Simulation summary

r²SCAN gives AgAsCdO4 [#43] an Ag-site Vzz of -9.98 ×10²¹ V/m², a quadrupole asymmetry parameter for silver of 0.67, a Cd-site Vzz of 7.94 ×10²¹ V/m², a quadrupole asymmetry parameter for cadmium of 0.85, an As-site Vzz of 3.07 ×10²¹ V/m² and a quadrupole asymmetry parameter for arsenic of 0.05.

r2SCAN with spin–orbit coupling gives C10H9Cl2N3Zn [#2] a valence-band spin splitting of 0.00 meV, a linear-in-k valence-band spin-splitting parameter of 0.00 eV Å, a spin-orbit-induced spin splitting in the conduction band of 0.00 meV and a conduction-band spin-splitting coefficient α of 0.00 eV Å.

r2SCAN+U gives CoLiO4Pa [#74] a mean local plus induced spin moment per Co atom of 3 Bohr magnetons.

r²SCAN gives GaIr5Mg2Si2 [#127] a mean atomic volume of 15 Å³/atom.